{"formula": "clean Ti(0001) surface", "case": "surface Ti atom (bonded to 9 Ti, and to O of the adsorbate; level with the adsorbate-free surface's top heavy atom; one of 6 alike) beside reacted RuO4 (split into ORu (on Ti) and 3 × O (on Ti)), at a coverage of 0.84/nm²", "xc": "r²SCAN+rVV10", "remark": "other products may be lower", "minimum Ti–Ti bond length [Å]": 2.77, "longest Ti-Ti bond distance [Å]": 3.11, "Ti(surface)-O(adsorbate) bond distance [Å]": 1.93}